Simulation summary

Ni4Ga2AlSi4P in P-42m, tetragonal / revTPSS / energy of formation: -0.4 eV/atom
Li2Zn3S4 in P-42m, tetragonal / DFT-r2SCAN / net moment: 0.0 μB/atom
Ni4Pd2In2N in P4/mmm, tetragonal / DFT-r2SCAN / density: 9.83 g/cm³ / energy above competing phases: 52 meV/atom / cohesive energy: 4.26 eV/atom / states at Fermi level: 0.47 per eV per atom
HfMnPb in P4/nmm, tetragonal / DFT-r2SCAN / volume: 23 Å³/atom
Cs7CaTe5F23 in P-1, triclinic / r2SCAN+rVV10 / theoretical band gap: 1.7 eV
K7Ga9S16 in P1, triclinic / DFT-HSE06 / theoretical band gap: 3.4 eV
Cs3NaMg4Te4Cl4 in P-43m, cubic / r2SCAN+rVV10 / energy above competing phases: 72 meV/atom
HfMnP in P-62m, hexagonal / DFT-r2SCAN / volume: 14 Å³/atom
ScZr2O2 in P-3m1, trigonal / DFT-r2SCAN / volume: 14 Å³/atom
CdIn2SnP4 in I-4, tetragonal / evGW0 from r2SCAN / least direct gap by evGW0: 1.24 eV
NaAg2O4 in I41/a, tetragonal / DFT-r2SCAN (remark: the magnetic order is undecided) / net moment: 0.1 μB/atom
SrNdAlGeO6 in I-4, tetragonal / DFT-r2SCAN (remark: 4f moments left out) / net moment: 0.0 μB/atom
TaW2Mo in P1, triclinic, (11-1) surface / DFT-r2SCAN / surface energy: 3.6 J/m2
Cs3Ag14Cd10 in P-3, trigonal / r2SCAN+rVV10 / volume: 28 Å³/atom
KAuC in Cmcm, orthorhombic / DFT-r2SCAN / states at Fermi level: 0.10 per eV per atom
Fe4N3 in I4/mmm, tetragonal, (100) surface / DFT-r2SCAN / work function: 4.1 eV